crystal & case & functional & remark & result \\
\hline
Ge/Si(001)-2×1 with its top layer made of Ge and nothing else adsorbed & reaction AsH* → As* + H* (decomposition of an adsorbed fragment; the group's H moves to a surface Ge atom that is two bonds from its site) bridging the two atoms of one dimer (Ge and Ge), in-plane supercell area of 2.36 nm² & HSE06-D3(BJ)//r2SCAN+rVV10 & its k-points omit Γ, so the gap may be too wide; the path was followed in a higher electronic state & calculated band gap of the thin slab with adsorbed products (surface states included) 0.90 eV \\
β-Si3N4(0001) with 6.0 NH2 and 6.0 NH per nm² & reaction N-Ti(NMe2)3* + N2H4 → N-Ti(NMe2)2(NHNH2)* + HNMe2 (co-reactant's ligand exchange; following N-H* + Ti(NMe2)4 → N-Ti(NMe2)3* + HNMe2; the grafted Ti is bonded to one NH of the surface), 1.50 nm² cell & HSE06-D3(BJ)//r2SCAN+rVV10 & - & calculated E$_{gap}$ (thin slab, incl. surface states, before reaction) 3.93 eV; pre-reaction HOMO level of the slab relative to E$_{vac}$ -4.83 eV; E$_{LUMO}$ of the slab vs. vacuum (before the step) -0.89 eV; calculated thin-slab E$_g$ at the TS including surface states 3.58 eV; calculated thin-slab E$_g$ including surface states after reaction and desorption of any gaseous byproduct 3.96 eV; energy of the slab's highest occupied state with respect to vacuum after reaction and desorption of any gaseous byproduct -4.90 eV \\
α-cristobalite SiO2(101) with 4.9 single silanols per nm² & reaction O-H* + Si(OMe)4 → O-Si(OMe)3* + MeOH (first ligand exchange), 1.63 nm² cell & HSE06-D3(BJ)//r2SCAN+rVV10 & - & calculated E$_{gap}$ (thin slab, incl. surface states, before reaction) 7.75 eV; pre-reaction HOMO level of the slab relative to E$_{vac}$ -9.20 eV; E$_{LUMO}$ of the slab vs. vacuum (before the step) -1.44 eV; calculated thin-slab E$_g$ at the TS including surface states 7.17 eV; calculated thin-slab E$_g$ including surface states after reaction and desorption of any gaseous byproduct 7.27 eV; energy of the slab's highest occupied state with respect to vacuum after reaction and desorption of any gaseous byproduct -8.18 eV \\
otherwise clean AlN(11$\bar{2}$0) surface & reaction NH3(g) + C2H5* → NH2* + C2H6(g) (exchange with a surface group; the molecule's H atom bonds to the surface group's C atom, and the rest of the molecule stays on the surface) at a surface Al atom, an adjacent N capped with H, A$_{cell}$ = 1.07 nm² & r2SCAN+rVV10 & its k-points omit Γ, so the gap may be too wide & calculated E$_{gap}$ (thin slab, incl. surface states, before reaction) 3.28 eV; calculated thin-slab E$_g$ at the TS including surface states 3.24 eV; calculated thin-slab E$_g$ including surface states after reaction and desorption of any gaseous byproduct 3.43 eV \\
H-terminated Ge(111) (one H per surface Ge atom) & etch step (*Ge)2Ge(OH)2 + H2O(g) + H2O(g) → (*Ge)Ge(OH)3 + *GeH + H2O(g) (H2O breaking the Ge-Ge back bond, with a second H2O as the proton's relay; once the site has reacted with 1 H2O), simulation cell of 1.25 nm² & HSE06-D3(BJ)//r2SCAN+rVV10 & its k-points omit Γ, so the gap may be too wide & calculated electronic gap of the starting thin slab model, counting surface states 1.88 eV; E$_{HOMO}$ (slab, before reaction, vs. vacuum) -5.02 eV; energy of the lowest unoccupied state of the initial slab, referenced to vacuum -3.14 eV; calculated E$_g$ of the thin slab at the TS, surface states included 1.73 eV; calculated E$_g$ (thin slab with surface states, after the step, any gaseous product desorbed) 1.87 eV; slab HOMO energy vs. vacuum after reaction, with any gas-phase product removed -4.98 eV \\
4H-SiC(11$\bar{2}$0) with an adlayer of H & neutral P atom on C's site, in-plane supercell area of 1.07 nm² & r2SCAN+rVV10 & its k-points omit Γ, so the gap may be too wide & calculated gap of the thin slab with its surface states (with P in the third atomic layer) 0.58 eV; calculated gap of the thin slab with its surface states (with P in the fourth atomic layer) 0.57 eV \\
H-terminated Si(111) (one H per surface Si atom) & etch step (*Si)Si(OH)3 + H(g) → *Si• + SiH(OH)3(g) (H• breaking the last Si-Si back bond), simulation cell of 1.15 nm² & HSE06-D3(BJ)//r2SCAN+rVV10 & a state is metallic, and so sensitive to the k-mesh; its electronic state is in doubt; its k-points omit Γ, so the gap may be too wide & calculated E$_g$ of the thin slab at the TS, surface states included 0.02 eV \\
diamond(111) surface with a full monolayer of H, one per top C atom & etch step F2(g) → 2 F (near the surface, with no covalent bond to it), with none of the surface's bonds parted, where those two aren't free atoms, but lie 2.0 Å apart as the molecule's anion (the first reaction of F2 near the C-C back bond of (*C)3CH), simulation cell of 0.88 nm² & HSE06-D3(BJ)//r2SCAN+rVV10 & a state is metallic, and so sensitive to the k-mesh; its electronic state is in doubt; its k-points omit Γ, so the gap may be too wide; the gas has taken charge in one state, which semilocal DFT tends to put too low & calculated thin-slab band gap including surface states with the products adsorbed 0.00 eV \\
amorphous InGaZnO$_4$ surface with 6.9 OH groups per square nanometer & reaction O-ZnMe* + H2O → O-Zn(OH)* + CH4 (co-reactant's ligand exchange; following O-H* + ZnMe2 → O-ZnMe* + CH4; the grafted Zn is bonded to two O of the surface), in-plane supercell area of 1.16 nm² & r2SCAN+rVV10 & one patch of a glass that a learned potential made & calculated E$_{gap}$ (thin slab, incl. surface states, before reaction) 1.84 eV; calculated thin-slab E$_g$ at the TS including surface states 1.87 eV; calculated thin-slab E$_g$ including surface states after reaction and desorption of any gaseous byproduct 1.83 eV \\
bare β-Ga$_2$O$_3$(010) slab & etch step *GaF + HF(g) → *GaF-F + H (on 1 O), where F is shared with Ga (HF splitting its H-F bond; once the site has reacted with 1 HF), simulation cell of 1.37 nm² & HSE06-D3(BJ)//r2SCAN+rVV10 & the molecule first splits at other atoms; the saddle covers only a later part of the step; the surface is metastable, as it has a lower form & calculated E$_g$ of the thin slab at the TS, surface states included 3.04 eV \\
clean GaSb(110) surface & etch step *Ga + *SbH2 + HCl(g) → *Ga-Cl + SbH3(g) (HCl turning SbH2 into SbH3; once the site has reacted with 2 HCl), simulation cell of 1.58 nm² & HSE06-D3(BJ)//r2SCAN+rVV10 & its k-points omit Γ, so the gap may be too wide; the saddle covers only a later part of the step & calculated E$_g$ of the thin slab at the TS, surface states included 1.59 eV \\
bare (0001) surface of hexagonal La$_2$O$_3$ & etch step CH2F2(g) → CH2F (on 1 La and 1 O) + F (on 3 La), with the surface's La-O formed (CH2F2 breaking its C-F bond), simulation cell of 1.20 nm² & HSE06-D3(BJ)//r2SCAN+rVV10 & - & calculated electronic gap of the starting thin slab model, counting surface states 5.38 eV; E$_{HOMO}$ (slab, before reaction, vs. vacuum) -6.45 eV; energy of the lowest unoccupied state of the initial slab, referenced to vacuum -1.07 eV; calculated E$_g$ of the thin slab at the TS, surface states included 3.88 eV; calculated thin-slab band gap including surface states with the products adsorbed 5.15 eV \\